methylated amorphous SiO2 (a model of SiOCH), with 2.8 Si-CH3 and 1.4 OH per nm², carrying the product of O-H* + Mo(NtBu)2(NMe2)2 → O-Mo(NtBu)2(NMe2)* + HNMe2, reaction Mo(NtBu)2(NMe2)* + H2 → MoH(NtBu)(NHtBu)(NMe2)*, 1.45 nm² cell, gas at 10 Pa | transition-state theory on HSE06-D3(BJ)//r²SCAN+rVV10 (remark: not checked against measurements; one patch of a glass that a learned potential made; the product can fall back, so it assumes a further step that takes 1 s; the reference surface relaxed to a lower form; the slab may have a lower form; with estimated vibrations) | log10(net TOF / s⁻¹) at 150 °C, without competing reactions: -15.3 | log10(net TOF / s⁻¹) at 250 °C, without competing reactions: -11.9 | log10(net TOF / s⁻¹) at 350 °C, without competing reactions: -11.0 | log10(net TOF / s⁻¹) at 450 °C, without competing reactions: -11.1